- fourth transition state in the aqueous cleavage of the Si-N bond of Si(OH)3-NHSiF3 (a cluster model of silicon nitride) by HF with H3O⁺, 3 further explicit waters, etchant at 1 mol/L, its parts already together, associative path; at this point: Si-N breaks and H transfer: B3LYP-D4/C-PCM Si-N bond distance (bond to the leaving group) 2.363 angstrom, magnitude of the imaginary vibrational frequency 175 1/cm
- the first intermediate in the aqueous cleavage of the Si-N bond of Si(OSiH3)3-NHSiH3 (a cluster model of silicon oxynitride) by water (helped by H3PO4), 3 further explicit waters, etchant at 1 mol/L, associative path; at this point: adduct: B3LYP-D4/C-PCM Si-N bond distance (bond to the leaving group) 1.958 angstrom
- first transition state in the aqueous cleavage of the Si-N bond of Si(NH2)3-N(SiH3)2 (a cluster model of silicon nitride) by H3PO4 with H3O⁺, 3 further explicit waters, etchant at 1 mol/L, its parts already together, associative path; at this point: Si-O forms: B3LYP-D4/C-PCM Si-N bond distance (bond to the leaving group) 1.688 angstrom, magnitude of the imaginary vibrational frequency 40 1/cm, silicon–oxygen separation along the forming bond 2.900 angstrom, angle between the forming bond and the leaving-group bond 86 deg
- intermediate in the aqueous cleavage of the Si-N bond of Si(NH2)-NH at a corner of the cage Si4(NH)6, whose other corners bear H (a cluster model of silicon nitride) by OH⁻, 3 further explicit waters, etchant at 1 mol/L, associative path; at this point: adduct: B3LYP-D4/C-PCM Si-N bond distance (bond to the leaving group) 1.792 angstrom, Si–O bond distance (new bond) 1.840 angstrom, angle of the new bond relative to the bond to the leaving group 87 deg
- the second intermediate in the aqueous cleavage of the Si-N bond of Si(NHSiH3)2(NH2)-NH2 (a cluster model of silicon nitride) by water (helped by H2PO4⁻), 3 further explicit waters, etchant at 1 mol/L, associative path; at this point: adduct: B3LYP-D4/C-PCM Si-N bond distance (bond to the leaving group) 1.963 angstrom, Si–O bond distance (new bond) 1.662 angstrom, angle of the new bond relative to the bond to the leaving group 89 deg
- second TS along the Si-N cleavage path for the reaction of HF with the silicon nitride model cluster Si(NH$_{2}$)$_{3}$-N(SiH$_{3}$)$_{2}$ (solvent: water), 3 further explicit waters, etchant at 1 mol/L, associative path; at this point: 2 H transfers: B3LYP-D4/C-PCM Si-N bond distance (bond to the leaving group) 1.750 angstrom, magnitude of the imaginary vibrational frequency 797 1/cm
- second transition state for cleavage of the Si–N bond in the SiBN cluster model Si(NH$_{2}$)$_{3}$-NHBH$_{2}$ by OH⁻ in water, 3 further explicit waters, etchant at 1 mol/L, associative path; at this point: Si-N breaks and H transfer: B3LYP-D4/C-PCM Si-N bond distance (bond to the leaving group) 2.584 angstrom, magnitude of the imaginary vibrational frequency 161 1/cm
- gaseous Si(NH2), name: amidosilicon: ωB97X-D3(BJ) Si–N separation 1.706 angstrom
- the transition state of the gas-phase reaction MoOF4 + Si(NH2)4 → Mo(OSi(NH2)3)(NH2)F4, singlet path; second reactant: a molecular model of an amino group; surface modeled: silicon nitride: ωB97X-V length of the Si-N bond being cleaved 2.26 angstrom, Si–N Mayer BO (bond being broken) 0.39, interatomic distance R(Mo-N) of the incipient bond 2.09 angstrom, MBO of the forming Mo–N bond 0.85, interatomic distance R(Si-O) of the incipient bond 1.82 angstrom, MBO of the forming Si–O bond 0.63
- second transition state for cleavage of the Si–N bond in the SiBN cluster model Si(NH$_{2}$)$_{3}$-NHBH$_{2}$ by HF$_{2}$⁻ in water, 3 further explicit waters, etchant at 1 mol/L, associative path; at this point: H transfer: B3LYP-D4/C-PCM Si-N bond distance (bond to the leaving group) 1.861 angstrom, magnitude of the imaginary vibrational frequency 410 1/cm
- fourth transition state in the aqueous cleavage of the Si-N bond of Si(NH2)2F-NHSiH3 (a cluster model of silicon nitride) by HF2⁻, 2 further explicit waters, etchant at 1 mol/L, associative path; at this point: H transfer: B3LYP-D4/C-PCM Si-N bond distance (bond to the leaving group) 1.916 angstrom, magnitude of the imaginary vibrational frequency 907 1/cm
- second intermediate in the aqueous cleavage of the Si-N bond of Si(NH2)(OH)2-NHSiH3 (a cluster model of silicon nitride) by F⁻, 3 further explicit waters, etchant at 1 mol/L, associative path; at this point: adduct: B3LYP-D4/C-PCM Si-N bond distance (bond to the leaving group) 2.084 angstrom, Si–F bond distance (new bond) 1.705 angstrom, angle of the new bond relative to the bond to the leaving group 176 deg